First-principles data

| Crystal | System | Functional | Transition level (+/-) above E_v [eV] | Transition level (+/-) below E_c [eV] |
|---|---|---|---|---|
| α-Bi2O2(SeO3) | tin on the bismuth site (Sn_Bi), Wyckoff site 4c, atomic coordinates 0.38, 0.25, 0.47 | HSE | 2.31 | 1.75 |